According to PW91, a nanosheet of Bi1 Ge2 S5 Sb1 (both in-plane lattice constants changed by +2.25%) (remark: doubtful) has an ionization energy of 5.62 eV. At the LDA level, a nanosheet of Hf1 S1 Se1 (both in-plane lattice constants changed by -1%) shows an ionization energy of 5.69 eV. According to PBE, a sheet of Zr2SnPtSe8 (on the lattice of Zr2SnPtS8) has an ionization energy of 5.20 eV. According to r2SCAN, a sheet of Pb2SSe (remark: doubtful) has an ionization energy of 4.38 eV. At the PBEsol level, a nanosheet of S3 Sb2 Sc2 Se1 Te2 (remark: doubtful) shows an ionization energy of 4.78 eV. According to HSE06, a nanosheet of antimony (Sb) (remark: doubtful: the k-points may have missed a band edge, or a crossing of bands) has an ionization energy of 4.09 eV. According to LDA, a sheet of SnSeS has an ionization energy of 6.28 eV. At the PBEsol level, a sheet of Bi3SbTe6 (+2.4% biaxial strain in its plane) shows an ionization energy of 5.37 eV. According to LDA, a nanosheet of ordered SnS<sub>1.5</sub>Se<sub>0.5</sub> (remark: doubtful) has an ionization energy of 6.06 eV. At the HSE06 level, a nanosheet of Br6 Gd1 Y1 (both in-plane lattice constants changed by +1%) shows an ionization energy of 8.45 eV. At the r2SCAN level, a sheet of CaSnO2 shows an ionization energy of 4.02 eV. According to SCAN, a nanosheet of molybdenum sulfide selenide (MoSeS) (remark: doubtful) has an ionization energy of 5.67 eV. According to HSE06@PBE, a nanosheet of ordered ZrS<sub>0.25</sub>Se<sub>1.75</sub> has an ionization energy of 6.13 eV. According to r2SCAN, a nanosheet of Mg1 O3 Sn2 (+4% uniaxial strain along the shortest lattice vector, other dimensions fixed) has an ionization energy of 5.09 eV. According to PBEsol, a sheet of CoBr2 (+1.5% biaxial strain in its plane) has an ionization energy of 5.81 eV. According to PW91, a nanosheet of Cd1 O6 Pb5 (-0.5% in-plane uniaxial strain perpendicular to the shortest lattice vector) (remark: doubtful) has an ionization energy of 4.62 eV. At the r2SCAN+rVV10 level, a sheet of LiAlBr4 shows an ionization energy of 7.19 eV. At the PBE level, a sheet of BiSbS3 (+0.75% uniaxial strain in its plane, at right angles to a shortest lattice vector) (remark: doubtful) shows an ionization energy of 6.12 eV. At the PBEsol level, a nanosheet of phosphorus (P) (uniaxial strain of +1.6% parallel to the shortest primitive vector) shows an ionization energy of 4.88 eV. According to AM05, a nanosheet of Mo1 Se1 Te1 (remark: doubtful) has an ionization energy of 5.58 eV. At the HSE06 level, a nanosheet of Bi1 I6 Sb1 (both in-plane lattice constants changed by -0.8%) shows an ionization energy of 6.62 eV. According to HSE06, a nanosheet of gallium(II) sulfide (GaS) has an ionization energy of 6.82 eV. At the revTPSS level, a nanosheet of Cd1 Mo1 O6 Se1 (both in-plane lattice constants changed by +1%) shows an ionization energy of 8.48 eV. At the PBE0@PBE level, a nanosheet of ordered AlTe<sub>0.5</sub>Se<sub>0.5</sub> (both in-plane lattice constants changed by +2%) (remark: doubtful) shows an ionization energy of 6.25 eV. At the PBE level, a nanosheet of germanium selenide (GeSe) (in the unit cell of GeS) shows an ionization energy of 4.19 eV. According to TPSS, a nanosheet of tin disulfide (SnS<sub>2</sub>) has an ionization energy of 6.88 eV. According to r2SCAN, a sheet of BiGaSeTe2 (on the lattice of BiSbSeTe2) has an ionization energy of 5.71 eV. According to r2SCAN, a sheet of In5GaS6 (remark: doubtful) has an ionization energy of 6.65 eV. At the WC level, a nanosheet of gold(I) bromide (AuBr) (ε<sub>yy</sub> = +6%, other strain components zero, y in-plane and ⊥ shortest lattice vector) shows an ionization energy of 5.25 eV. At the PBE level, a nanosheet of Mo1 S1 Se3 Te2 W2 (remark: doubtful) shows an ionization energy of 4.94 eV. At the LDA level, a sheet of SnGeSSe (+1% biaxial strain in its plane) (remark: doubtful) shows an ionization energy of 4.96 eV. At the PBEsol level, a nanosheet of Bi1 Sb1 Se3 (both in-plane lattice constants changed by +2.25%) shows an ionization energy of 5.80 eV.